DFT results

Task: estimate the r²SCAN ΔSCF on r²SCAN+rVV10 geometries result for a surface Al atom (bonded to 5 O, and to N of the adsorbate; 1.8 Å below the adsorbate-free surface's top heavy atom) beside intact adsorbed SiH3(NEt2) on a-Al2O3 with OH coverage of 7.2 nm⁻² (surface coverage 0.90 nm⁻²) (remark: its lab check passed, but had no case like this; one small patch, and a learned potential made the glass; the surface is metastable, as it has a lower form).
Answer: core-level Al 2p3/2 binding-energy shift (relative to the substrate's own line) 0.68 eV, initial-state part of the Al 2p3/2 shift (relative to the substrate's own line) 0.71 eV and final-state (screening) part of the Al 2p3/2 shift (relative to the substrate's own line) -0.03 eV

Task: estimate the r²SCAN ΔSCF on r²SCAN+rVV10 geometries result for an Al atom (in C4H10Al; bonded to 2 C, and to O and 2 Ir of the surface) of reacted AlEt3 (split into C4H10Al (on Ir and O) and C2H5 (on O)) on Ir(111) with a quarter monolayer of O adsorbed at fcc hollows in a (2×2) pattern (surface coverage 0.98 nm⁻²) (remark: not checked against measurements; other products may be lower).
Answer: core-level Al 2p3/2 binding-energy shift (relative to Al bonded to 3 C in gaseous AlEt3, after adding the adsorbate-free surface's work function) -0.49 eV, initial-state part of the Al 2p3/2 shift (relative to Al bonded to 3 C in gaseous AlEt3, after adding the adsorbate-free surface's work function) 2.04 eV and final-state (screening) part of the Al 2p3/2 shift (relative to Al bonded to 3 C in gaseous AlEt3, after adding the adsorbate-free surface's work function) -2.53 eV

Task: estimate the PBEsol ΔSCF on r²SCAN+rVV10 geometries result for a surface Al atom (bonded to 6 Ni and 3 Al, and to F of the adsorbate; 0.1 Å above the adsorbate-free surface's top heavy atom) beside reacted WF6 (split into F5W (on Al and Ni) and F (on Al)) on pristine NiAl(110) (surface coverage 1.08 nm⁻²) (remark: its lab check passed, but had no case like this; other products may be lower).
Answer: core-level Al 2p3/2 binding-energy shift (relative to the substrate's own line) 0.47 eV

Q: What does r²SCAN ΔSCF on r²SCAN+rVV10 geometries give for a surface Al atom (bonded to 6 Ru and 3 Al, and to O of the adsorbate; 0.1 Å above the adsorbate-free surface's top heavy atom) beside intact adsorbed HCHO on pristine RuAl(110) (surface coverage 1.00 nm⁻²) (remark: its lab check passed, but had no case like this)?
A: The core-level Al 2p3/2 binding-energy shift (relative to the substrate's own line) is 0.65 eV, the initial-state part of the Al 2p3/2 shift (relative to the substrate's own line) is 0.67 eV and the final-state (screening) part of the Al 2p3/2 shift (relative to the substrate's own line) is -0.02 eV.

Task: estimate the RPBE ΔSCF on r²SCAN+rVV10 geometries result for an Al atom (in C3H9AlN; bonded to N, and to O and 2 Ru of the surface) of reacted AlH3(NMe3) (split into C3H11AlN (on O and Ru) and H (on Ru)) on Ru(0001)-p(2×2)-O (θ = 1/4, hcp sites) (surface coverage 0.99 nm⁻²) (remark: not checked against measurements; other products may be lower).
Answer: core-level Al 2p3/2 binding-energy shift (relative to Al bonded to 3 H and N in gaseous AlH3(NMe3), after adding the adsorbate-free surface's work function) -0.44 eV

Task: estimate the PBEsol ΔSCF on r²SCAN+rVV10 geometries result for an Al atom (in CH3AlCl; bonded to C and Cl, and to 2 N of the surface) of the adsorbed product of the step N-H* + AlMe2Cl → N-AlMeCl* + CH4 on (10-10) surface of AlN with one NH2 group bound to each outermost aluminum atom and one hydrogen atom to each outermost nitrogen atom (surface coverage 1.08 nm⁻²) (remark: not checked against measurements; the product may have lower forms).
Answer: core-level Al 2p3/2 binding-energy shift (relative to Al bonded to 2 C and Cl in gaseous AlMe2Cl) -2.55 eV

Task: estimate the r²SCAN ΔSCF on r²SCAN+rVV10 geometries result for an Al atom (in C3H9AlNO; bonded to O and N, and to 2 O of the surface) of the adsorbed product of the step O-AlMe(OiPr)* + NH3 → O-Al(NH2)(OiPr)* + CH4 (earlier: AlMe2(OiPr) monomer binds at O-H and loses Me as CH4) on (101) surface of α-cristobalite SiO2 with a single-silanol density of 4.9 nm⁻² (surface coverage 0.61 nm⁻²) (remark: not checked against measurements; the product may have lower forms).
Answer: core-level Al 2p3/2 binding-energy shift (relative to Al bonded to O and 2 C in gaseous AlMe2(OiPr)) 0.51 eV, initial-state part of the Al 2p3/2 shift (relative to Al bonded to O and 2 C in gaseous AlMe2(OiPr)) 1.04 eV and final-state (screening) part of the Al 2p3/2 shift (relative to Al bonded to O and 2 C in gaseous AlMe2(OiPr)) -0.53 eV

Q: What does r²SCAN ΔSCF on r²SCAN+rVV10 geometries give for an Al atom (bonded to 3 N of the surface) of reacted AlMe2Cl (split into Al (on N), 2 × CH3 (on Si) and Cl (on Si)) on pristine β-Si3N4(0001) (surface coverage 0.67 nm⁻²) (remark: not checked against measurements; the surface is metastable, as it has a lower form; other products may be lower)?
A: The core-level Al 2p3/2 binding-energy shift (relative to Al bonded to 2 C and Cl in gaseous AlMe2Cl) is -0.04 eV, the initial-state part of the Al 2p3/2 shift (relative to Al bonded to 2 C and Cl in gaseous AlMe2Cl) is 1.68 eV and the final-state (screening) part of the Al 2p3/2 shift (relative to Al bonded to 2 C and Cl in gaseous AlMe2Cl) is -1.72 eV.